Simulation summary

Compound, Symmetry, Theory, Result
MgCr4Se8, F-43m, r²SCAN, 3d orbital population per Cr atom (occupied states) 4.7; Cr 3d-band center vs. E_F (occupied states) -2.08 eV; 4p orbital population per Se atom (occupied states) 4.6; Se 4p-band center vs. E_F (occupied states) -2.65 eV
C22H28N2O4, P-1, r2SCAN+rVV10, "2p orbital population per C atom (occupied states) 2.8; carbon 2p band centre (filled states only, valence band top at zero) -5.32 eV; 1s orbital population per H atom (occupied states) 0.7; hydrogen 1s band centre (filled states only, valence band top at zero) -5.76 eV; 2p orbital population per O atom (occupied states) 4.5; oxygen 2p band centre (filled states only, valence band top at zero) -4.94 eV"
Pd2Au6Ga, P-1, r²SCAN, 4d orbital population per Pd atom (occupied states) 9.4; Pd 4d-band center vs. E_F (occupied states) -2.42 eV; 5d orbital population per Au atom (occupied states) 9.7; Au 5d-band center vs. E_F (occupied states) -4.43 eV; 4s orbital population per Ga atom (occupied states) 1.4; Ga 4s-band center vs. E_F (occupied states) -6.74 eV
Ti5Ni2Zn4, Pbam, r²SCAN, 3d orbital population per Ti atom (occupied states) 3.1; Ti 3d-band center vs. E_F (occupied states) -1.80 eV; 3d orbital population per Ni atom (occupied states) 8.8; Ni 3d-band center vs. E_F (occupied states) -2.85 eV; 3d orbital population per Zn atom (occupied states) 9.9; Zn 3d-band center vs. E_F (occupied states) -7.28 eV
(NH4)2MoCl6, C2/m, r2SCAN+U+rVV10, "2p orbital population per N atom (occupied states) 4.2; nitrogen 2p band centre (filled states only, valence band top at zero) -7.88 eV; 1s orbital population per H atom (occupied states) 0.4; hydrogen 1s band centre (filled states only, valence band top at zero) -7.88 eV; 4d orbital population per Mo atom (occupied states) 4.1; molybdenum 4d band centre (filled states only, valence band top at zero) -2.99 eV"
AgGa2S4, P-42m, r²SCAN, 4d orbital population per Ag atom (occupied states) 9.7; Ag 4d-band center vs. E_F (occupied states) -3.37 eV; 4s orbital population per Ga atom (occupied states) 0.9; Ga 4s-band center vs. E_F (occupied states) -7.75 eV; 4p orbital population per Ga atom (occupied states) 1.7; 3p orbital population per S atom (occupied states) 4.6
AgSc(SeO4)2, R-3, r²SCAN, "4d orbital population per Ag atom (occupied states) 10; silver 4d band centre (filled states only, valence band top at zero) -0.72 eV; 3d orbital population per Sc atom (occupied states) 1.1; scandium 3d band centre (filled states only, valence band top at zero) -3.56 eV; 4p orbital population per Se atom (occupied states) 1.4; selenium 4p band centre (filled states only, valence band top at zero) -5.77 eV"
La2Ni3ZnSi4, P-4m2, r²SCAN, 5d orbital population per La atom (occupied states) 2.5; La 5d-band center vs. E_F (occupied states) -2.87 eV; 4f orbital population per La atom (occupied states) 0.2; La 4f-band center vs. E_F (occupied states) -1.93 eV; 3d orbital population per Ni atom (occupied states) 8.9; Ni 3d-band center vs. E_F (occupied states) -2.13 eV
Au8Zn3, C2/m, r²SCAN, 5d orbital population per Au atom (occupied states) 9.8; Au 5d-band center vs. E_F (occupied states) -4.67 eV; 3d orbital population per Zn atom (occupied states) 10; Zn 3d-band center vs. E_F (occupied states) -7.74 eV
La6RhIr2N, R3, r²SCAN, 5d orbital population per Ir atom (occupied states) 8.0; Ir 5d-band center vs. E_F (occupied states) -2.68 eV; 2p orbital population per N atom (occupied states) 4.0; N 2p-band center vs. E_F (occupied states) -2.76 eV
TlAgPdBr5, C2/c, r2SCAN+rVV10, 6s orbital population per Tl atom (occupied states) 2.0; Tl 6s-band center vs. E_F (occupied states) -4.00 eV; 6p orbital population per Tl atom (occupied states) 0.8; 4d orbital population per Ag atom (occupied states) 9.8; Ag 4d-band center vs. E_F (occupied states) -2.90 eV; 4d orbital population per Pd atom (occupied states) 8.7
Pd3CuAu, C2/c, r²SCAN, 4d orbital population per Pd atom (occupied states) 9.4; Pd 4d-band center vs. E_F (occupied states) -2.29 eV; 3d orbital population per Cu atom (occupied states) 9.8; Cu 3d-band center vs. E_F (occupied states) -1.87 eV; 5d orbital population per Au atom (occupied states) 9.7; Au 5d-band center vs. E_F (occupied states) -4.16 eV